Computed values

| Formula | System | Theory | Length of the new Mo-Si bond in the product [Å] |
|---|---|---|---|
| Si(100)-(2×1), with one H on each dimer atom | reaction Si-H* + MoCp2H2 → Si-MoH(C5H5)2* + H2 (MoCp2H2 = bis(cyclopentadienyl)dihydridomolybdenum), 1.18 nm² cell | r2SCAN+rVV10 | 2.58 |